Simulation summary

Within r2SCAN + SOC, electrons in SrIn2O4 [Pnma] is found to have a thermoelectric power at 900 K and a carrier density of 1e+18 cm⁻³ of -471 μV/K, a thermoelectric power at 900 K and a carrier density of 1e+19 cm⁻³ of -276 μV/K and a thermoelectric power at 900 K and a carrier density of 1e+20 cm⁻³ of -111 μV/K.

Within r2SCAN+rVV10 and r2SCAN, HgAl₂Te₄ [#82] (remark: signs depend on the cell's orientation) is found to have a d14 of 7.3 pC/N, a d15 of -1.9 pC/N, a d31 of -0.5 pC/N and a d36 of 5.9 pC/N.